Computed values

Calculations on a TaRu3Al2(110) slab (P4/mmm, tetragonal) (4.3-Å-thick slab) with HISS+SOC yield a DOS near EF (about ±0.2 eV) of 0.544 states/eV per atom.
With r2SCAN meta-GGA, we obtain for an Y2SbTe(11-20) slab (R-3m, rhombohedral) (6.5-Å-thick slab) an average nearest-neighbor distance ⟨dNN⟩ of 3.023 Å, a distance between the top and bottom atomic planes of the slab of 4.737 Å and a smallest interatomic separation of 2.945 Å.
Calculations on ScNiNO (Pmmm, orthorhombic) with DFT-LDA yield a DOS near EF (about ±0.4 eV) of 0.479 states/eV per atom and a maximum local spin moment of 0.958 μB.
Calculations on a Ni2CuIn(100) slab (I-4m2, tetragonal) (3.7-Å-thick slab) with HSE06 hybrid DFT yield a DOS near EF (about ±0.2 eV) of 0.397 states/eV per atom.
Calculations on RbKMn2F6 (I-42m, tetragonal) with DFT (PBEsol) (remark: not the ground state) yield a net magnetic moment μ of 1.00 μ_B/atom.
Calculations on In_Ga (site 2 of 3) in Ga6AlSb7 (Imm2, orthorhombic) (1 in every 12 substituted) with DFT (PBEsol) yield a substitutional energy of 0.18 eV.
With HISS, we obtain for the (10-10) surface of SrPdIn (P-62m) (19.6 Å film) (remark: doubtful) a DOS near EF (about ±0.2 eV) of 0.441 states/eV per atom.
With r2SCAN meta-GGA, we obtain for Se substituting for S in Lu2FeS4 (Fd-3m) (1 in 16) (remark: doubtful: the cell isn't fully relaxed) a substitutional energy of 0.49 eV.
Calculations on V_Cl^{0} in Ag2PbMnCl6 (R-3, rhombohedral) (30-atom simulation cell) with HSE06 hybrid DFT yield a computed gap between the highest occupied and lowest unoccupied levels of 0.983 eV, a total spin moment ms of the cell of 14 μB and a maximum local spin moment of 4.623 μB.
Calculations on Ru_Au in Nb3Au2 (I4/mmm, tetragonal) (1 in every 10 substituted) with DFT (PBEsol) yield a DOS near EF (about ±0.4 eV) of 0.710 states/eV per atom.
With DFT (PBEsol), we obtain for Ru_Cu^{0} in RuNi2Cu (P-6m2, hexagonal) (36-atom supercell, elemental reference states) a defect formation energy of 0.91 eV.
With DFT (PBEsol), we obtain for V_Bi^{0} in Ti4CuBi2 (C2/c, monoclinic) (28-atom simulation cell) a DOS near EF (about ±0.4 eV) of 1.353 states/eV per atom.
With r2SCAN+D4, we obtain for an Ag4Cu3(001) slab (C2/m, monoclinic) (15.1-Å-thick slab) a DOS near EF (about ±0.2 eV) of 0.297 states/eV per atom.
With DFT (PBEsol), we obtain for ZrAuAl (F-43m, cubic) a mean atomic volume of 20.4 Å3/atom.
With PBEsol+D3(BJ), we obtain for an Ag2GeTe3(110) slab (Cmc21, orthorhombic) (19.8-Å-thick slab) an ionization energy of 4.86 eV.
With HSE06 hybrid DFT, we obtain for Na_i^{0} in Na2Te3Mo3O16 (C2, monoclinic) (24-atom supercell, elemental reference states) a defect formation energy of -0.76 eV.